Computed values

TaMoSi2C4 (P3m1), (11-20) surface, 4.7 Å film | r2SCAN+SOC (remark: doubtful: it includes the strain energy of another functional's geometry) | specific surface energy 2.15 J/m^2
Cu2CdGeS4 (I-42m), (100) surface, 8.2 Å film | LDA (remark: doubtful: it includes the strain energy of another functional's geometry) | specific surface energy 1.11 J/m^2
In2NAs(110) surface (Pmc21), 16.9 Å film | r2SCAN+SOC (remark: doubtful: it includes the strain energy of another functional's geometry) | specific surface energy 0.54 J/m^2
L12 Pt3Ag (Pm-3m), (311) surface, 4.8 Å film | r2SCAN+SOC | specific surface energy 1.74 J/m^2
YbFe4Ge2 (P42/mnm), (100) surface, 3.5 Å film | HSE06 (remark: doubtful: it includes the strain energy of another functional's geometry) | specific surface energy 1.38 J/m^2
Ag3Cu2Al3(11-20) surface (P3m1), 4.3 Å film | GGA-PBEsol | specific surface energy 1.20 J/m^2
B3N2P (I-4m2), (100) surface, 5.5 Å film | HSE06 (remark: doubtful: it includes the strain energy of another functional's geometry) | specific surface energy 1.33 J/m^2
K2AgAuS2(010) surface (C2/m), 12.6 Å film | TM (remark: doubtful: it includes the strain energy of another functional's geometry) | specific surface energy 0.27 J/m^2
TaIrZn2(100) surface (I-4m2), 10.4 Å film | r2SCAN+D3(BJ)+SOC | specific surface energy 2.55 J/m^2
BaBi3 (Pm-3m), (311) surface, 7.6 Å film | HSE06 (remark: doubtful: it includes the strain energy of another functional's geometry) | specific surface energy 0.32 J/m^2
AgCu4Al3 (P3m1), (11-20) surface, 5.5 Å film | EAM (force field) | specific surface energy 1.33 J/m^2
CoNiSi2(010) surface (Pmc21), 17.3 Å film | r²SCAN | specific surface energy 3.23 J/m^2
KFeMo2O8(10-10) surface (P-3m1), 14.8 Å film | PET-OMat-S (machine-learned potential) | specific surface energy 1.91 J/m^2
AgCu8(10-11) surface (R-3), 7.6 Å film | SevenNet-l3i5 (machine-learned potential) | specific surface energy 1.57 J/m^2
In4SbTe3 (I4/mmm), (100) surface, 6.1 Å film | r²SCAN | specific surface energy 0.17 J/m^2
RhNi5Cu6 (P2/m), (001) surface, 12.3 Å film | SevenNet-l3i5 (machine-learned potential) | specific surface energy 1.55 J/m^2
Sr2Ga3(001) surface (Cmcm), 8.6 Å film | r²SCAN | specific surface energy 0.89 J/m^2
Ti13Ni2 (P-1), (010) surface, 12.8 Å film | HSE06 (remark: doubtful: it includes the strain energy of another functional's geometry) | specific surface energy 2.25 J/m^2
Mg8SiSn3 (Pm-3m), (111) surface, 11.5 Å film | GGA-PBEsol | specific surface energy 0.54 J/m^2
VPd(110) surface (Pnma), 3.9 Å film | GGA-PBEsol | specific surface energy 2.17 J/m^2
Mg2In5Bi(100) surface (Pbam), 13.6 Å film | HSE06 (remark: doubtful: it includes the strain energy of another functional's geometry) | specific surface energy 0.44 J/m^2
IrSbP(001) surface (P21/c), 8.6 Å film | HSE06 (remark: doubtful: it includes the strain energy of another functional's geometry) | specific surface energy 1.46 J/m^2
Hf3Te(100) surface (I-4), 11.1 Å film | r²SCAN | specific surface energy 1.65 J/m^2
half-Heusler VRuSb (F-43m), (110) surface, 8.4 Å film | r²SCAN | specific surface energy 1.79 J/m^2